Simulation summary

FeCo5Al6 in Cmmm, (010)-oriented surface, 12.0 Å slab / WC / calculated energy gap: 0.00 eV
Sn3CdTe4 in Cmmm / TASK / calculated energy gap: 0.00 eV [lab value: Sn3CdTe4 (rock salt, Fm-3m): optical gap = 0.8 eV (film, 298 K, direct, approximate, optical transmission)]